{"compound": "SiC (silicon carbide)", "space_group": "P6₃mc", "system": "glide on (0001) with slip vector 1/3[21̄1̄0], 4H, shuffle-set plane, n-type with a carrier concentration of 2×10²⁰ cm⁻³", "method": "HSE06 on r²SCAN geometries", "remark": "not checked against measurements", "unstable stacking fault energy (also relaxed sideways) [mJ/m²]": 3989}
{"compound": "AlAs (aluminum arsenide)", "space_group": "F4̄3m", "system": "glide on (111) with slip vector 1/2[11̄0], shuffle set, 2% biaxial compressive strain in the slip plane", "method": "PBEsol on r²SCAN geometries", "remark": "not checked against measurements", "unstable stacking fault energy (relaxed only along the normal) [mJ/m²]": 943}
{"compound": "InAs (indium arsenide)", "space_group": "F4̄3m", "system": "glide on (111) with slip vector 1/2[11̄0], shuffle-type slip, interplanar direction compressed by 3%, energy counted with the work against the fixed normal stress", "method": "HSE06 on r²SCAN geometries", "remark": "not checked against measurements; the cell has little or no gap", "unstable stacking fault energy (also relaxed sideways) [mJ/m²]": 765}
{"compound": "Os (osmium)", "space_group": "P6₃/mmc", "system": "glide on (0001) with slip vector 1/3[11̄00], stretched by 3% perpendicular to the plane, with the work term for that constant stress included", "method": "LDA on r²SCAN geometries", "remark": "not checked against measurements", "unstable stacking fault energy (relaxed only along the normal) [mJ/m²]": 1068, "fault energy after the whole slip (relaxed only along the normal) [mJ/m²]": 617}